First-principles data

Formula; Space group; Theory; Incompressibility [GPa]
Cs4KF5; I4; DFT-PBEsol; 25